First-principles data

crystal & space group & case & theory & remark & surface energy per unit area [J/m²] \\
\hline
MoV₂Si(110) & Ama2, orthorhombic & t_film = 5.8 Å & HSE & doubtful: it includes the strain energy of another functional's geometry & 3.0 \\
Sr₃SSe₂(112̄0) & P3̄m1, trigonal & t_film = 10.8 Å & WC & doubtful: it includes the strain energy of another functional's geometry & 0.8 \\
BeCd2SeTe2 & Imm2 & (010) surface, 8.5 Å film & r²SCAN+D3(BJ) & doubtful: it includes the strain energy of another functional's geometry & 0.4 \\
Bi₂KRbO₄(100) & C2, monoclinic & t_film = 9.8 Å & HSE & - & 0.4 \\